{"formula": "SrIr12B6", "sg": "#166", "xc": "r2SCAN", "Sr 4d partial density of states at the Fermi level per eV per Sr atom": 0.19, "Ir 5d partial density of states at the Fermi level per eV per Ir atom": 0.93, "B 2p partial density of states at the Fermi level per eV per B atom": 0.10}
{"formula": "La2Ni4AgP3", "sg": "#115", "xc": "r2SCAN", "average interband dielectric loss factor ε″ over the 800–2500 nm band": 24}
{"formula": "Pb2MgCl6", "sg": "P42/mnm", "xc": "r2SCAN+rVV10 shifted to the HSE06 gap", "direct-transition absorption onset at α = 1 × 10⁴ cm⁻¹ [eV]": 4.85, "computed onset energy in excess of the band gap Eg [eV]": 0.32, "direct-transition absorption onset at α = 10 × 10⁴ cm⁻¹ [eV]": 4.99, "optical absorption coefficient for vertical transitions at a wavelength of 589 nm [per μm]": 0.00, "photovoltaic efficiency limit of a 0.5 μm film from direct optical transitions [%]": 0.0}
{"formula": "CaLaCrWO6", "sg": "Pc", "xc": "r2SCAN+U", "C11 [GPa]": 268, "C12 [GPa]": 185, "C13 [GPa]": 115, "C22 [GPa]": 259, "C23 [GPa]": 108, "C33 [GPa]": 348}
{"formula": "LuNi2Al3", "sg": "#191", "xc": "r2SCAN", "electronic density of states at the Fermi level N(EF) [per eV per atom]": 0.37}
{"formula": "NaTlCa2F8", "sg": "#47", "xc": "HSE06", "computed smallest direct gap [eV]": 4.31, "computed band gap in the presence of spin-orbit coupling [eV]": 4.33, "computed Eg^dir (with SOC) [eV]": 4.33}
{"formula": "C18H20N4NiO6", "sg": "#2", "xc": "r2SCAN+rVV10", "width of the fully spin-polarized energy window below the VBM [eV]": 0.25, "opposite-spin conduction band edge above the CBM [eV]": 0.05}
{"formula": "C8H6O5Pb", "sg": "#14", "xc": "r2SCAN+rVV10", "⟨V_Bader⟩(Pb) [Å³]": 22.3, "⟨V_Bader⟩(H) [Å³]": 4.6, "⟨V_Bader⟩(C) [Å³]": 9.1, "⟨V_Bader⟩(O) [Å³]": 15.9}
{"formula": "Ba3Pd4Cu4", "sg": "#217", "xc": "r2SCAN", "⟨V_Bader⟩(Ba) [Å³]": 26.8, "⟨V_Bader⟩(Pd) [Å³]": 21.6, "⟨V_Bader⟩(Cu) [Å³]": 19.3}
{"formula": "HoMn4Al8", "sg": "#139", "xc": "r2SCAN", "remark": "With all its spins parallel, the crystal lies 25 meV per spin above this order in r2SCAN, which is far less than in the model. So its spins don't follow the model, and none of these values can be relied on", "mean-field ordering temperature excluding 4f moments [K]": 1050, "Weiss constant θ without 4f-electron moments [K]": -868, "magnon band width [meV]": 332, "speed of the fastest magnons [km/s]": 110}
{"formula": "Y3Mg2Pt3In", "sg": "#38", "xc": "r2SCAN", "ρλ along the worst axis [×10⁻¹⁶ Ω m²]": 31.6}
{"formula": "YInGaSn", "sg": "#47", "xc": "r2SCAN", "enthalpy of formation [eV atom⁻¹]": -0.49}
{"formula": "Sr3ZrSi2O9", "sg": "P21/c", "xc": "r2SCAN", "r2SCAN Eg w/o SOC [eV]": 5.15}
{"formula": "AgMoBr6", "sg": "R-3", "xc": "HSE06", "remark": "In HSE06's run a moment on Mo fell from 1.90 to 1.03 μB. In many like cases that we examined, a state that kept its moment lay lower in HSE06, so this gap may be a higher state's, and far off", "computed band gap [eV]": 0.19}
{"formula": "Cs2NaPO4", "sg": "#11", "xc": "HSE06", "computed band gap [eV]": 6.22}
{"formula": "V5Se2S6", "sg": "C2/m", "xc": "r2SCAN", "⟨V_Bader⟩(V) [Å³]": 9.6, "⟨V_Bader⟩(Se) [Å³]": 25.2, "⟨V_Bader⟩(S) [Å³]": 23.1}
{"formula": "La8RuIn2", "sg": "#12", "xc": "r2SCAN", "real part of the dielectric function at 633 nm": -3.4, "imaginary relative permittivity (2nk) at 633 nm": 24}
{"formula": "Pd6PtGa2", "sg": "#69", "xc": "r2SCAN", "main component Vzz of the EFG tensor at Ga [×10²¹ V/m²]": 2.16, "EFG asymmetry parameter η at the Ga site": 0.71, "absolute value of the nuclear quadrupole coupling constant of gallium [MHz]": 8.93, "highest ν_NQR(Ga) [MHz]": 4.83}
{"formula": "Eu2(SO4)3", "sg": "#167", "xc": "r2SCAN", "NV (300 K) [cm^-3]": 5.4e+20, "separation of the two highest valence bands in the VBM spin channel [eV]": 0.00, "energy spacing ΔE between the α- and β-spin valence-band tops [eV]": 0.20}
{"formula": "Y3RhZn8", "sg": "#160", "xc": "r2SCAN", "imaginary part of the dielectric constant due to interband transitions at 0.5 eV": 80, "imaginary part of the dielectric constant due to interband transitions at 0.75 eV": 52, "imaginary part of the dielectric constant due to interband transitions at 1 eV": 45, "imaginary part of the dielectric constant due to interband transitions at 1.25 eV": 32, "imaginary part of the dielectric constant due to interband transitions at 1.5 eV": 25, "imaginary part of the dielectric constant due to interband transitions at 2 eV": 21}
{"formula": "(H3O)I·2H2O", "sg": "#9", "xc": "r2SCAN+rVV10", "main component Vzz of the EFG tensor at I [×10²¹ V/m²]": -6.74, "EFG asymmetry parameter η at the I site": 0.50, "absolute value of the nuclear quadrupole coupling constant of iodine [MHz]": 112, "highest ν_NQR(I) [MHz]": 32.2}
{"formula": "Cs4PCl", "sg": "R-3m", "xc": "r2SCAN+rVV10", "hole eff. mass (ab plane) [m_0]": 2.0}
{"formula": "Y3FeO6", "sg": "#36", "xc": "r2SCAN+U", "average volume per atom [Å³ per atom]": 13.3}
{"formula": "Ag2MoI4O14", "sg": "#15", "xc": "r2SCAN", "E(VB) − E(VB−1) [eV]": 0.00}
{"formula": "Sr2Zn3Ge", "sg": "Fmmm", "xc": "r2SCAN", "450 nm reflectance [%]": 31, "550 nm reflectance [%]": 59, "633 nm reflectance [%]": 65, "650 nm reflectance [%]": 66}
{"formula": "Sr2Pt4InAl3", "sg": "P-4m2", "xc": "r2SCAN", "Pt 5d orbital occupancy per atom": 9.2, "platinum 5d band centre (filled states only, Fermi level at zero) [eV]": -3.57, "In 5s orbital occupancy per atom": 1.2, "indium 5s band centre (filled states only, Fermi level at zero) [eV]": -5.99, "In 5p orbital occupancy per atom": 2.2, "indium 5p band centre (filled states only, Fermi level at zero) [eV]": -3.40}
{"formula": "Li3AuHg2In3", "sg": "#189", "xc": "r2SCAN", "plasma energy [eV]": 5.40, "vF,rms [×10⁵ m/s]": 8.12, "ρ0 × λ [×10⁻¹⁶ Ω m²]": 14.8, "plasma frequency along the direction where it is lowest [eV]": 5.28, "plasma frequency along the direction where it is highest [eV]": 5.47, "resistivity–mean free path product along the best axis [×10⁻¹⁶ Ω m²]": 14.8}
{"formula": "AgScZrSe4", "sg": "#74", "xc": "r2SCAN+rVV10", "closest Ag–Se contact distance [Å]": 2.57, "closest Zr–Se contact distance [Å]": 2.68, "closest Sc–Se contact distance [Å]": 2.70}
{"formula": "CoRhSb6", "sg": "#12", "xc": "r2SCAN", "⟨V_Bader⟩(Co) [Å³]": 13.9, "⟨V_Bader⟩(Rh) [Å³]": 19.6, "⟨V_Bader⟩(Sb) [Å³]": 26.5}
{"formula": "Cu7Au", "sg": "#225", "xc": "r2SCAN", "closest Cu–Au contact distance [Å]": 2.59, "NN Cu–Cu separation [Å]": 2.59}
{"formula": "BaPtZn2Ge", "sg": "#107", "xc": "r2SCAN", "average volume per atom [Å³ per atom]": 21.2}
{"formula": "K5InO4", "sg": "#59", "xc": "r2SCAN shifted to the HSE06 gap", "refractive index along the a axis at 589 nm": 1.73, "refractive index along the b axis at 589 nm": 1.74, "refractive index n in the crystallographic c direction at λ = 589 nm": 1.71}